Simulation summary

r2SCAN+rVV10 predicts that (001)-oriented polar orthorhombic Hf0.5Zr0.5O2 (space group Pca2_1) between short-circuited nitrogen-terminated TiN(111) electrodes (8 cation planes thick, ordered alloy, rock-salt TiN strained to fit the film, abrupt single-domain model, polarization counted from cubic fluorite, with 1/2 H added for each outermost cation at its top interface, polarized toward the top interface, planes counted from the interface that the polarization points away from) (remark: not checked against measurements; an electrode reconstructed) has a plane-resolved DOS at E = E_F in cation plane no. 7 of 0.0011 per eV per cation and a plane-resolved DOS at E = E_F in cation plane no. 8 of 0.019 per eV per cation.
r2SCAN+rVV10 predicts that the reaction As-Se + H2 → As-H + H-Se of one molecule with one As-Se bond in amorphous As2Se3 network (before reaction, molecule adjacent to a single bond of length 2.67 Å selected for low TS energy, target As bound to 3 Se, departing Se bound to 2 As with a bond angle of 108°) (remark: a learned potential made the glass) has an As(attacked)–Se(leaving) distance of 2.70 Å, a d(As–H) between the attacked atom and the attacking atom from the molecule of 2.66 Å, a distance between the molecule's attacking and transferred hydrogen atoms of 0.75 Å and a distance of the transferred hydrogen atom from the leaving selenium atom of 3.07 Å.
r2SCAN-D4//ωB97X-D3(BJ) predicts that the gas-phase ligand-exchange reaction MoO2Br2 + TiCl4 → MoO2BrCl + TiBrCl3 (remark: not checked against measurements; a lower saddle may exist) has a singlet TS enthalpy at 298 K with respect to the isolated reactants (step 1 of 2) of 30.6 kJ/mol.
RPBE on rescaled r2SCAN geometries predicts that a freestanding nanowire (growth direction [110], diameter 0.99 nm) of Os2Al3 (I4/mmm, No. 139) (wire stoichiometry Al15Os10, 25 atoms in the 1D unit cell) (remark: this method missed its lab check on elements' work functions; partly reconstructed from the ideal cut) has an electron work function of 4.27 eV.